| Crystal | Space group | Functional | Result |
|---|---|---|---|
| trigonal strontium nickel niobate | No. 164 | DFT (PBEsol) | theoretical band gap 1.4 eV |
| tetragonal Co₄Mn₃Pb | No. 123 | PBEsol+DMFT | maximum dynamically screened moment of a d shell in the paramagnetic state 3.546 Bohr magnetons; max. instantaneous d moment 3.699 Bohr magnetons |